- Pt2In3 [P-3m1], (01-11) surface: RPBE RPBE-calculated adsorption energy E_ads for COOH -0.28 eV, RPBE-calculated adsorption energy E_ads for HCOO -0.87 eV, difference in adsorption energies ΔΔE_ads(COOH − HCOO) at the RPBE level 0.58 eV
- PtIn [P6_3/mmc], (10-10) surface: RPBE RPBE-calculated adsorption energy E_ads for COOH -0.01 eV, RPBE-calculated adsorption energy E_ads for HCOO -0.83 eV, difference in adsorption energies ΔΔE_ads(COOH − HCOO) at the RPBE level 0.82 eV